{"compound": "CuRhO2", "space_group": "P63/mmc", "method": "r2SCAN+U, Reuss's bound at 300 K", "bulk modulus at room temperature (Reuss average, r2SCAN+U) [GPa]": 165.8}
{"compound": "Er2Mo2O7", "space_group": "P21", "method": "r2SCAN+U, Reuss's bound at 300 K", "bulk modulus at room temperature (Reuss average, r2SCAN+U) [GPa]": 149.4}
{"compound": "MgNiO2", "space_group": "R-3m", "method": "r2SCAN+U, Reuss's bound at 300 K", "bulk modulus at room temperature (Reuss average, r2SCAN+U) [GPa]": 179.3}
{"compound": "Mg9Fe3Al8Si12O48", "space_group": "C2", "method": "r2SCAN+U, Reuss's bound at 300 K", "bulk modulus at room temperature (Reuss average, r2SCAN+U) [GPa]": 167.9}